{"formula": "Ca3Pd2P3", "sg": "Cmcm", "xc": "r²SCAN", "modulus of rigidity (G) [GPa]": 42, "elastic modulus [GPa]": 106}
{"formula": "Cu2CdGeSe3S", "sg": "Cm", "xc": "HSE06", "calculated Eg [eV]": 1.06}